DFT results

According to r²SCAN+rVV10, trigonal Li<sub>2</sub>HoYTe<sub>4</sub> (P3m1) has a bulk modulus of 33 GPa.
At the r²SCAN level, SrCa3Lu8O16 (P-4m2) shows a bulk modulus of 129 GPa.
At the r²SCAN level, orthorhombic Li<sub>5</sub>AlF<sub>8</sub> (Pmc2<sub>1</sub>) shows a bulk modulus of 57 GPa.
At the r²SCAN level, orthorhombic Lu<sub>3</sub>Co (Pnma) shows a bulk modulus of 58 GPa.
At the r²SCAN+U level, cubic Rb<sub>3</sub>Li<sub>3</sub>Fe<sub>2</sub>F<sub>12</sub> (Ia-3d) shows a bulk modulus of 45 GPa.
At the r²SCAN level, monoclinic NaLi<sub>3</sub>Mg<sub>4</sub>Sb<sub>4</sub>O<sub>16</sub> (C2) shows a bulk modulus of 103 GPa.
At the r²SCAN level, hexagonal YPt<sub>3</sub>Be<sub>2</sub> (P6/mmm) shows a bulk modulus of 180 GPa.
According to r²SCAN, monoclinic Zr<sub>2</sub>CuZn<sub>2</sub>Al (C2/m) has a bulk modulus of 120 GPa.
At the r²SCAN level, B2 YPd shows a bulk modulus of 97 GPa.
According to r²SCAN, rhombohedral Sc<sub>2</sub>ZrC (R-3m) has a bulk modulus of 84 GPa.
At the r²SCAN+U level, orthorhombic NiSbAsO<sub>4</sub> (Pbam) shows a bulk modulus of 63 GPa.
According to r²SCAN, orthorhombic VNi<sub>3</sub> (Pmmn) has a bulk modulus of 240 GPa.